Calculated properties

cubic MnAl (manganese aluminum) [Pm-3m, No. 221], -0.8% biaxial strain in the (110) plane by DFT (r2SCAN) => calculated density 4.925 g/cm^3, mean nearest-neighbour (NN) spacing 2.609 angstrom, min. Al–1NN distance 2.609 angstrom, largest Al–ligand distance in the first coordination shell 2.627 angstrom, strain component in the direction normal to (110) 0.244 %; vs lab value: unstrained MnAl (τ (L1_0), P4/mmm): density = 5.2 g/cm³